r²SCAN + SOC gives C8H7N3O3 (space group Cc) a spin-orbit-induced spin splitting in the valence band of 0.00 meV and a SOC-induced conduction-band spin splitting of 0.00 meV.